Calculated properties

crystal	symmetry	functional	remark	hole mass (harmonic mean over directions) [m_e]
BaTiO3	Amm2	WC	doubtful	1.347